Simulation summary

monoclinic Dy₂W₃O₁₂ (space group C2/c, no. 15) | DFT-r2SCAN | static dielectric constant 10.8